Computed values

At the r2SCAN+rVV10 level, Nd(0001) on top of HfS2(0001) shows a minimum atom–atom distance between film and substrate of 2.82 angstrom and an interfacial dipole energy of -1.77 eV.